First-principles data

Q: What does HSE06 on r2SCAN geometries give for an In atom (bonded to 6 O; 3.85 Å from the defect) at interstitial H (charge -1; as H on metal; nearest metals In at 1.8 Å, In at 1.9 Å, In at 2.9 Å, In at 3.0 Å and Ga at 3.7 Å) in amorphous indium gallium oxide with an atomic In:Ga ratio of 2:1 (remark: such values missed their lab check, which had only other elements; a learned potential made the glass; usually not the lowest form at this charge)?
A: The quadrupole coupling C_Q of ¹¹⁵In is 201 MHz.

Q: What does r2SCAN with semicore states give for an In atom (bonded to 6 O at 2.07 to 2.39 Å) in amorphous oxide with a metal composition of In:Ga:Zn = 10:1:1 (quenched structure 7, no defects) (remark: such values missed their lab check, which had only other elements; a learned potential made the glass)?
A: The quadrupole coupling C_Q of ¹¹⁵In is 283 MHz.

Task: estimate the LAK on r2SCAN geometries result for an In atom (bonded to 4 O; 3.90 Å from the defect) at interstitial H (charge +1; as a hydroxyl; nearest metals Ga at 2.4 Å, Ga at 2.5 Å, Ga at 2.9 Å, Ga at 2.9 Å and In at 3.4 Å) in amorphous oxide with a metal composition of In:Ga:Zn = 2:3:1 (remark: such values missed their lab check, which had only other elements; a learned potential made the glass).
Answer: quadrupole coupling C_Q of ¹¹⁵In -348 MHz

Task: estimate the r2SCAN result for an In atom (bonded to 5 O; to 6 O without the defect; 2.29 Å from the defect) at an O vacancy holding one H (charge +1; as H on metal; the missing O was bonded to 3 In and 1 Ga; nearest metals Ga at 1.9 Å, In at 2.2 Å, In at 2.3 Å, In at 2.7 Å and Zn at 3.0 Å) in amorphous oxide with a metal composition of In:Ga:Zn = 3:1:2 (remark: such values missed their lab check, which had only other elements; a learned potential made the glass).
Answer: quadrupole coupling C_Q of ¹¹⁵In 90 MHz and field-gradient asymmetry η 0.06

Q: What does HSE06 on r2SCAN geometries give for an In atom (with a share of the trapped electrons; neighbours O at 2.14, 2.16, 2.27 and 2.35 Å; nearest metal Zn at 2.67 Å; 1.74 Å from the defect) at an O vacancy (charge 0; the missing O was bonded to 2 In and 1 Zn; nearest metals Zn at 1.6 Å, In at 1.7 Å, In at 1.8 Å, In at 3.3 Å and Zn at 3.6 Å) in amorphous In-Zn oxide (In:Zn = 1:2) (remark: such values missed their lab check, which had only other elements; a learned potential made the glass)?
A: The quadrupole coupling C_Q of ¹¹⁵In is -201 MHz and the field-gradient asymmetry η is 0.27.

Task: estimate the LAK on r2SCAN geometries result for an In atom (bonded to 5 O and 1 H; to 6 O without the defect; 1.96 Å from the defect) at an O vacancy holding one H (charge -1; as H on metal; the missing O was bonded to 3 In; nearest metals In at 1.9 Å, In at 2.0 Å, In at 3.4 Å, In at 3.5 Å and Zn at 3.5 Å) in amorphous indium zinc oxide with an atomic In:Zn ratio of 5:1 (remark: such values missed their lab check, which had only other elements; a learned potential made the glass; it may ionize in a larger cell; metals trap two of the electrons, and in HSE06 such forms are almost never as stable as charge +1).
Answer: quadrupole coupling C_Q of ¹¹⁵In -106 MHz

Q: What does LAK on r2SCAN geometries give for an In atom (bonded to 6 O at 2.09 to 2.36 Å) (the higher in coupling of 2 such) in amorphous oxide with a metal composition of In:Ga:Zn = 3:2:1 (quenched structure 5, no defects) (remark: such values missed their lab check, which had only other elements; a learned potential made the glass)?
A: The quadrupole coupling C_Q of ¹¹⁵In is -209 MHz.

Q: What does LAK on r2SCAN geometries give for an In atom (neighbours O at 2.05, 2.11, 2.17, 2.25, 2.27 and 2.55 Å; nearest metal Zn at 3.14 Å; 2.74 Å from the defect) at interstitial H (charge +1; as a hydroxyl; nearest metals Zn at 2.4 Å, In at 2.6 Å, In at 2.7 Å, Zn at 2.9 Å and Zn at 3.0 Å) in amorphous oxide with a metal composition of In:Ga:Zn = 1:1:2 (remark: such values missed their lab check, which had only other elements; a learned potential made the glass)?
A: The quadrupole coupling C_Q of ¹¹⁵In is -334 MHz and the field-gradient asymmetry η is 0.82.

Task: estimate the r2SCAN result for an In atom (bonded to 5 O and 1 H; to 5 O without the defect; 2.05 Å from the defect) at an O vacancy holding one H (charge +1; as H on metal; the missing O was bonded to 2 In and 2 Zn; nearest metals In at 1.8 Å, In at 2.1 Å, Zn at 2.4 Å, Zn at 2.7 Å and Zn at 2.9 Å) in amorphous oxide with a metal composition of In:Ga:Zn = 5:1:6 (remark: such values missed their lab check, which had only other elements; a learned potential made the glass; includes a lasting rearrangement of the glass).
Answer: quadrupole coupling C_Q of ¹¹⁵In 191 MHz and field-gradient asymmetry η 0.38

Q: What does r2SCAN with semicore states give for an In atom (bonded to 6 O at 2.10 to 2.34 Å) in amorphous oxide with a metal composition of In:Ga:Zn = 3:1:1 (quenched structure 6, no defects) (remark: such values missed their lab check, which had only other elements; a learned potential made the glass)?
A: The quadrupole coupling C_Q of ¹¹⁵In is 189 MHz.

Q: What does LAK on r2SCAN geometries give for an In atom (neighbours O at 2.05, 2.14, 2.20 and 2.42 Å; H at 1.74 Å; nearest metal Ga at 3.24 Å; 1.74 Å from the defect) at an O vacancy with one H 2.1 Å away (charge -1; as H on metal; the missing O was bonded to 2 In and 1 Ga; the metals nearest to the vacant site are Ga at 1.6 Å, In at 2.0 Å, In at 2.2 Å, In at 3.7 Å and Ga at 3.7 Å) in amorphous In-Ga oxide (In:Ga = 1:1) (remark: such values missed their lab check, which had only other elements; a learned potential made the glass; it may ionize in a larger cell; metals trap two of the electrons, and in HSE06 such forms are almost never as stable as charge +1)?
A: The quadrupole coupling C_Q of ¹¹⁵In is -428 MHz and the field-gradient asymmetry η is 0.28.

Task: estimate the HSE06 on r2SCAN geometries result for an In atom (bonded to 5 O and 1 H; to 5 O without the defect; 2.00 Å from the defect) at an O vacancy holding one H (charge +1; as H on metal; the missing O was bonded to 3 In; nearest metals In at 2.2 Å, In at 2.5 Å, In at 2.6 Å, In at 2.8 Å and Ga at 3.0 Å) in amorphous indium gallium oxide with an atomic In:Ga ratio of 3:1 (remark: such values missed their lab check, which had only other elements; a learned potential made the glass).
Answer: quadrupole coupling C_Q of ¹¹⁵In -194 MHz

Q: What does r2SCAN give for an In atom (bonded to 5 O; 3.83 Å from the defect) at an O vacancy holding one H (charge +1; as H on metal; the missing O was bonded to 2 In and 2 Zn; nearest metals In at 1.9 Å, Zn at 2.0 Å, Zn at 2.4 Å, In at 2.6 Å and Ga at 3.5 Å) in amorphous oxide with a metal composition of In:Ga:Zn = 5:1:3 (remark: such values missed their lab check, which had only other elements; a learned potential made the glass)?
A: The quadrupole coupling C_Q of ¹¹⁵In is 275 MHz and the field-gradient asymmetry η is 0.62.

Q: What does r2SCAN give for an In atom (with a share of the trapped electrons; neighbours O at 2.19, 2.21, 2.24 and 2.36 Å; H at 2.32 Å; nearest metal In at 2.88 Å; 2.06 Å from the defect) at an O vacancy holding one H (charge -1; as H on metal; the missing O was bonded to 2 In and 1 Zn; nearest metals Zn at 1.9 Å, In at 2.1 Å, In at 2.2 Å, Zn at 2.6 Å and Zn at 2.9 Å) in amorphous indium zinc oxide with an atomic In:Zn ratio of 1:3 (remark: such values missed their lab check, which had only other elements; a learned potential made the glass; it may ionize in a larger cell; metals trap two of the electrons, and in HSE06 such forms are almost never as stable as charge +1)?
A: The quadrupole coupling C_Q of ¹¹⁵In is 232 MHz and the field-gradient asymmetry η is 0.26.

Task: estimate the HSE06 on r2SCAN geometries result for an In atom (bonded to 5 O; 2.67 Å from the defect) at interstitial H (charge -1; as a hydroxyl; nearest metals Zn at 2.6 Å, In at 2.7 Å, Ga at 3.4 Å, Ga at 3.5 Å and Zn at 3.6 Å) in a-InGaZnO₄ at a low density of 5.24 g/cm³ (remark: such values missed their lab check, which had only other elements; a learned potential made the glass; metals trap two of the electrons, and in HSE06 such forms are almost never as stable as charge +1; includes a lasting rearrangement of the glass).
Answer: quadrupole coupling C_Q of ¹¹⁵In 292 MHz

Task: estimate the r2SCAN with semicore states result for an In atom (bonded to 5 O at 2.05 to 2.25 Å) in amorphous indium zinc oxide with an atomic In:Zn ratio of 2:1 (quenched structure 7, no defects) (remark: such values missed their lab check, which had only other elements; a learned potential made the glass).
Answer: quadrupole coupling C_Q of ¹¹⁵In -205 MHz